DFT results

Compound & Space group & Method & Result & experiment \\
\hline
Fe4Co3Pt & Im-3m & r²SCAN & density 10.10 g/cm^3; cohesion energy 4.99 eV per atom; DOS at E$_{F}$ 0.796 per eV per atom & - \\
Ga2(SeO4)3 & R-3 & r2SCAN+rVV10 & density 4.16 g/cm^3; energy above the lowest-energy combination of other phases -30 meV per atom; cohesion energy 3.93 eV per atom & density = 4.1 g/cm³ (rhombohedral, powder) \\
monoclinic AlIn$_{2}$As$_{3}$ & Cc & r2SCAN+rVV10 & density 5.10 g/cm^3; energy above the lowest-energy combination of other phases 3 meV per atom; cohesion energy 3.48 eV per atom & - \\
tetragonal Al$_{3}$In$_{4}$LiAs$_{6}$Te$_{2}$ & P$\bar{4}$ & r2SCAN+rVV10 & density 4.84 g/cm^3; energy above the lowest-energy combination of other phases 18 meV per atom; cohesion energy 3.46 eV per atom & - \\
tetragonal Ti$_{13}$Pt$_{2}$N$_{12}$ & I4/mmm & r²SCAN & density 6.92 g/cm^3; energy above the lowest-energy combination of other phases 76 meV per atom; cohesion energy 6.56 eV per atom; DOS at E$_{F}$ 0.43 per eV per atom & - \\
trigonal rubidium telluride (Rb$_{2}$Te) & P$\bar{3}$m1 & r2SCAN+rVV10 & density 3.80 g/cm^3; cohesion energy 2.46 eV per atom & Rb2Te (phase not stated): density = 3.62 g/cm³ (pycnometric) \\
Y2Si3O3N4 & P-421m & PBEsol & density 4.34 g/cm^3; energy above the lowest-energy combination of other phases 42 meV per atom & - \\
L12 Pt$_{3}$Sc & - & revTPSS & density 16.92 g/cm^3; DOS at E$_{F}$ 0.73 per eV per atom & - \\